With r²SCAN+rVV10, we obtain for the reaction Hf(NH2)4* → Hf vacancy + Hf(NH2)4(g) at a top Hf atom (originally bonded to 6 F; already out on the surface, 6.3 Å from its lattice site) on m-HfO2(-111) fluorinated to 18.3 F per nm² (in a rebuilt form of the surface, 1.31 nm² cell) (remark: not checked against measurements; the surface has many rebuilt forms, and lower ones may exist; the surface is metastable, as it has a lower form) an energy change on desorption of the etch product of 4.25 eV. With rev-vdW-DF2//r²SCAN+rVV10, we obtain for the reaction Zr(C2H5)3* + F* → Zr vacancy + ZrF(C2H5)3(g) at a top Zr atom (originally bonded to 6 F) on β-ZrF4(-111) (1.80 nm² cell) (remark: not checked against measurements) an energy change on desorption of the etch product of 1.25 eV. Calculations on the reaction Al(Me2amd)3* → Al vacancy + Al(Me2amd)3(g) (Me2amd = N,N'-dimethylacetamidinate) at a top Al atom (originally bonded to 5 F) on α-AlF3(11-20) surface (1.39 nm² cell) with HSE06-D3(BJ)//r²SCAN+rVV10 (remark: not checked against measurements; a state may be metastable) yield an energy change on desorption of the etch product of 4.27 eV. With RPBE//r²SCAN+rVV10, we obtain for the reaction Ga(Me2amd)3* → Ga vacancy + Ga(Me2amd)3(g) (Me2amd = N,N'-dimethylacetamidinate) at a top Ga atom (originally bonded to 5 F) on amorphous GaF3 (1.39 nm² cell) (remark: not checked against measurements; a state may be metastable; crowded by its periodic images; one site of one small amorphous model) an energy change on desorption of the etch product of 1.02 eV.